* Bi impurity at the bcc-Mo Σ13(510)[001] STGB, A = 0.76 nm² per solute: DFT (PBEsol) (remark: only its sign in r2SCAN was checked against measurements) Rice-Wang change in the work of separation per solute atom (negative if embrittling) (solute at its most stable site on either fracture surface) -2.62 eV
* Au-doped Σ11 (113)[1-10] symmetric tilt grain boundary in fcc Cu, A = 0.85 nm² per solute: DFT (PBEsol) (remark: only its sign in r2SCAN was checked against measurements) Rice-Wang change in the work of separation per solute atom (negative if embrittling) (solute at its most stable site on either fracture surface) -0.31 eV